Simulation summary

ZrMoSi (Pnma), +1.5% biaxial strain in the (001) plane
functional: r2SCAN meta-GGA
average DOS within approximately ±0.4 eV of the Fermi level: 0.437 states/eV per atom
strain energy per atom: 8.214 meV/atom
mean in-plane normal stress in the tension-positive convention: 5.279 GPa

Al6N5As (R3), -0.5% biaxial strain in the (0001) plane
functional: HSE06 hybrid DFT
strain along the (0001) plane normal: 0.268 %

C2H10N2Te5 (P21212, No. 18)
functional: DFT-LDA
remark: doubtful: it includes the strain energy of another functional's geometry
formation energy per atom: -0.03 eV atom⁻¹

CsRb2MnO4 (I-42m, No. 121)
functional: r2SCAN meta-GGA
calculated bandgap energy: 2.04 eV